First-principles data

Compound  Symmetry  Functional  Layer spacing in the crystal [Å]  Shortest contact between layers [Å]
Ca3Cu2  Cmc21  r²SCAN+rVV10  11.10  3.87
orthorhombic Sr4Ni  Cmce, No. 64  r²SCAN+rVV10  7.42  4.34